Simulation summary

When MgO is calculated with HSE06, the computed direct band gap is 6.562 eV. As measured, MgO (Fm-3m) has a band gap of 7.83 eV. We ran rev-vdW-DF2 on SiSb4Te7 in P-3m1 ((0001) biaxial strain, ε = -1.2%) (remark: doubtful: the gap is so narrow that the bands may be crossed or inverted) and found that its computed direct band gap is 0.120 eV. When GaAl4P4As in R3m (sheared by +2.4% between the [0001] and [11-20] axes) is calculated with PBEsol, the computed direct band gap is 1.710 eV. When Cd3Mg3S4Se2 in C2/m is calculated with HSE06, the computed direct band gap is 2.007 eV.